r2SCAN+rVV10 run on orthorhombic LiBe2F5 (space group Ccc2) finished: formation enthalpy = -3.43 eV atom⁻¹
r2SCAN run on orthorhombic Cs2BrClF8 (space group Immm) finished: formation enthalpy = -1.66 eV atom⁻¹
r2SCAN+rVV10 run on tetragonal Na4Tl15Te20 (space group P4) finished: formation enthalpy = -0.33 eV atom⁻¹
r2SCAN+D4 run on GaAlF4 (space group P21/m) finished: formation enthalpy = -3.13 eV atom⁻¹
r2SCAN run on C54 RuAl2 finished: formation enthalpy = -0.77 eV atom⁻¹
LDA run on MgCuAl (space group Pnma) finished: formation enthalpy = -0.18 eV atom⁻¹
r2SCAN run on Ba3Au2Sc2O5 (space group I4/mmm) finished: formation enthalpy = -2.76 eV atom⁻¹
optB86b-vdW run on tetragonal Be(NO3)2 (space group I-42d) finished: formation enthalpy = -0.85 eV atom⁻¹
r2SCAN run on TmPS (space group Pnma) finished: formation enthalpy = -1.79 eV atom⁻¹
r2SCAN run on rhombohedral AcScO3 (space group R-3c) finished: formation enthalpy = -3.82 eV atom⁻¹
r2SCAN run on hexagonal YCuPb (space group P6_3mc) finished: formation enthalpy = -0.51 eV atom⁻¹
r2SCAN+rVV10 run on tetragonal Cs2KSbS4 (space group I-42m) finished: formation enthalpy = -1.08 eV atom⁻¹
r2SCAN+rVV10 run on orthorhombic CsRbHfO3 (space group Cmcm) finished: formation enthalpy = -2.73 eV atom⁻¹
r2SCAN run on rhombohedral CsTaF6 (space group R-3) finished: formation enthalpy = -3.53 eV atom⁻¹
r2SCAN+rVV10 run on orthorhombic Cs2Pb2O3 (space group Cmcm) finished: formation enthalpy = -1.43 eV atom⁻¹
r2SCAN run on LiTh3AsO5 (space group R-3m) finished: formation enthalpy = -2.74 eV atom⁻¹
r2SCAN run on cubic NaCaAlH6 (space group F-43m) finished: formation enthalpy = -0.35 eV atom⁻¹
r2SCAN run on VRe (space group Pm-3m) finished: formation enthalpy = -0.44 eV atom⁻¹
HSE06 run on monoclinic AgO finished: formation enthalpy = 0.10 eV atom⁻¹; vs observed: formation enthalpy -24.27 kJ/mol for Ag2O2
r2SCAN run on cubic ordered Mg0.5Zn0.5Te (space group F-43m) finished: formation enthalpy = -0.79 eV atom⁻¹
r2SCAN run on MgThN2 (space group P3m1) finished: formation enthalpy = -1.36 eV atom⁻¹
r2SCAN run on monoclinic Sr(N3)2 (space group C2/m) finished: formation enthalpy = -0.19 eV atom⁻¹; vs observed: Sr(N3)2 (Fddd): formation enthalpy 1.7 kcal/mol
HSE06 run on tetragonal Th2HgP2O2 (space group P4_2/nmc) finished: formation enthalpy = -2.21 eV atom⁻¹
r2SCAN run on delafossite CuScO2 (space group R-3m) finished: formation enthalpy = -2.58 eV atom⁻¹